Calculated properties

r2SCAN run on LaCuAuGe2 (I-4m2), (100) surface, 4.3 Å film finished: mean nearest-neighbour (NN) spacing = 2.597 Å, slab thickness d between the centres of the outermost atoms = 2.334 Å, minimum interatomic distance = 2.455 Å
r2SCAN run on CaLa2Pt2 (100) surface (#127), d_slab = 11.9 Å finished: mean nearest-neighbour (NN) spacing = 2.921 Å, slab thickness d between the centres of the outermost atoms = 10.55 Å, minimum interatomic distance = 2.852 Å
r2SCAN run on RuCo6 (10-11) surface (#148), d_slab = 8.3 Å finished: mean nearest-neighbour (NN) spacing = 2.396 Å, slab thickness d between the centres of the outermost atoms = 7.403 Å, minimum interatomic distance = 2.316 Å
r2SCAN run on Ti4Ta4W3 (110) surface (#12), d_slab = 8.9 Å finished: mean nearest-neighbour (NN) spacing = 2.639 Å, slab thickness d between the centres of the outermost atoms = 8.084 Å, minimum interatomic distance = 2.596 Å
r2SCAN run on VMo (Fd-3m), (110) surface, 12.9 Å film finished: mean nearest-neighbour (NN) spacing = 2.601 Å, slab thickness d between the centres of the outermost atoms = 10.70 Å, minimum interatomic distance = 2.571 Å
r2SCAN run on Be2SnGeP4 (I-4), (100) surface, 10.5 Å film finished: mean nearest-neighbour (NN) spacing = 2.217 Å, slab thickness d between the centres of the outermost atoms = 10.54 Å, minimum interatomic distance = 2.092 Å
PBEsol run on GdPd2Si (001) surface (#62), d_slab = 8.3 Å finished: mean nearest-neighbour (NN) spacing = 2.548 Å, slab thickness d between the centres of the outermost atoms = 6.807 Å, minimum interatomic distance = 2.364 Å
PBEsol run on Fe2GeSi (P4/mmm), (110) surface, 7.9 Å film finished: mean nearest-neighbour (NN) spacing = 2.364 Å, slab thickness d between the centres of the outermost atoms = 6.478 Å, minimum interatomic distance = 2.333 Å
r2SCAN run on MgZn2-type YbCd2 (10-10) surface, d_slab = 5.1 Å finished: mean nearest-neighbour (NN) spacing = 3.061 Å, slab thickness d between the centres of the outermost atoms = 4.027 Å, minimum interatomic distance = 2.849 Å
r2SCAN run on NbMoAl6 (010) surface (#12), d_slab = 3.9 Å finished: mean nearest-neighbour (NN) spacing = 2.600 Å, slab thickness d between the centres of the outermost atoms = 1.981 Å, minimum interatomic distance = 2.537 Å
HSE06 run on BaWN3 (010) surface (#12), d_slab = 7.7 Å finished: mean nearest-neighbour (NN) spacing = 1.871 Å, slab thickness d between the centres of the outermost atoms = 6.190 Å, minimum interatomic distance = 1.300 Å
HSE06 run on CdF2 (P42/mnm), (110) surface, 10.8 Å film finished: mean nearest-neighbour (NN) spacing = 2.192 Å, slab thickness d between the centres of the outermost atoms = 9.928 Å, minimum interatomic distance = 2.141 Å
r2SCAN run on ScNb2Si2 (P4/mbm), (100) surface, 17.1 Å film finished: mean nearest-neighbour (NN) spacing = 2.569 Å, slab thickness d between the centres of the outermost atoms = 15.78 Å, minimum interatomic distance = 2.430 Å
HSE06 run on Al5NAs4 (010) surface (#8), d_slab = 5.8 Å finished: mean nearest-neighbour (NN) spacing = 2.199 Å, slab thickness d between the centres of the outermost atoms = 4.500 Å, minimum interatomic distance = 1.809 Å
r2SCAN run on Sc3Ni2Ga (110) surface (#123), d_slab = 9.0 Å finished: mean nearest-neighbour (NN) spacing = 2.611 Å, slab thickness d between the centres of the outermost atoms = 6.921 Å, minimum interatomic distance = 2.475 Å
r2SCAN run on AgSn5 (010) surface (#65), d_slab = 22.0 Å finished: mean nearest-neighbour (NN) spacing = 3.103 Å, slab thickness d between the centres of the outermost atoms = 19.58 Å, minimum interatomic distance = 2.996 Å
r2SCAN+D3(BJ) run on Y2OBr2 (#12), freestanding sheet, 1 ML finished: mean nearest-neighbour (NN) spacing = 2.488 Å, thickness d from the bottommost to the topmost atom = 6.761 Å, length of lattice vector a = 3.889 Å, b = 6.637 Å
r2SCAN run on Ag2TeS (100) surface (#36), d_slab = 6.7 Å finished: mean nearest-neighbour (NN) spacing = 2.492 Å, slab thickness d between the centres of the outermost atoms = 5.348 Å, minimum interatomic distance = 2.427 Å
HSE06 run on Li2RaSnSe4 (100) surface (#121), d_slab = 7.1 Å finished: mean nearest-neighbour (NN) spacing = 2.630 Å, slab thickness d between the centres of the outermost atoms = 6.584 Å, minimum interatomic distance = 2.496 Å
PBEsol run on BaAl2Ge2 (101) surface (#139), d_slab = 12.1 Å finished: mean nearest-neighbour (NN) spacing = 2.737 Å, slab thickness d between the centres of the outermost atoms = 10.97 Å, minimum interatomic distance = 2.499 Å
PBEsol run on FePt2, (10-10)-oriented film, thickness ≈ 13 Å, Ru substituted for the outermost Fe finished: mean nearest-neighbour (NN) spacing = 2.587 Å, thickness d from the bottommost to the topmost atom = 10.94 Å, substituent–host nearest-neighbor distance in the film = 2.564 Å
PBEsol run on Cr2ZrS4 (C2/m), (001) surface, 16.2 Å film finished: mean nearest-neighbour (NN) spacing = 2.378 Å, slab thickness d between the centres of the outermost atoms = 14.05 Å, minimum interatomic distance = 2.305 Å
r2SCAN run on BaAu2Sn2 (100) surface (#129), d_slab = 9.5 Å finished: mean nearest-neighbour (NN) spacing = 2.897 Å, slab thickness d between the centres of the outermost atoms = 7.892 Å, minimum interatomic distance = 2.728 Å
r2SCAN run on Mg2Sc2Co (001) surface (#139), d_slab = 10.0 Å finished: mean nearest-neighbour (NN) spacing = 2.921 Å, slab thickness d between the centres of the outermost atoms = 7.563 Å, minimum interatomic distance = 2.726 Å
PBEsol run on Nb5V (010) surface (#12), d_slab = 13.6 Å finished: mean nearest-neighbour (NN) spacing = 2.698 Å, slab thickness d between the centres of the outermost atoms = 11.15 Å, minimum interatomic distance = 2.625 Å
HSE06+D3 run on RhSeI (P21/m), sheet, 1 layer finished: mean nearest-neighbour (NN) spacing = 2.518 Å, thickness d from the bottommost to the topmost atom = 3.113 Å, length of lattice vector a = 3.696 Å, b = 6.616 Å
PBEsol run on ZrPtZnIn, (110) film, about 9 Å thick, with Sn for the outermost In finished: mean nearest-neighbour (NN) spacing = 2.745 Å, thickness d from the bottommost to the topmost atom = 8.009 Å, substituent–host nearest-neighbor distance in the film = 2.870 Å
r2SCAN run on LaZr2Ir2 (100) surface (#139), d_slab = 6.8 Å finished: mean nearest-neighbour (NN) spacing = 2.743 Å, slab thickness d between the centres of the outermost atoms = 4.574 Å, minimum interatomic distance = 2.520 Å
PBEsol run on GdAl2Si2 (11-20) surface (#164), d_slab = 8.3 Å finished: mean nearest-neighbour (NN) spacing = 2.566 Å, slab thickness d between the centres of the outermost atoms = 6.575 Å, minimum interatomic distance = 2.473 Å
r2SCAN run on PdNi5 (11-20) surface (#187), d_slab = 5.1 Å finished: mean nearest-neighbour (NN) spacing = 2.386 Å, slab thickness d between the centres of the outermost atoms = 4.297 Å, minimum interatomic distance = 2.327 Å
r2SCAN run on VNbCSn (11-20) surface (#187), d_slab = 4.7 Å finished: mean nearest-neighbour (NN) spacing = 2.225 Å, slab thickness d between the centres of the outermost atoms = 3.992 Å, minimum interatomic distance = 1.981 Å
r2SCAN run on SrNi4Ga2 (I4/mcm), (101) surface, 13.1 Å film finished: mean nearest-neighbour (NN) spacing = 2.456 Å, slab thickness d between the centres of the outermost atoms = 12.33 Å, minimum interatomic distance = 2.281 Å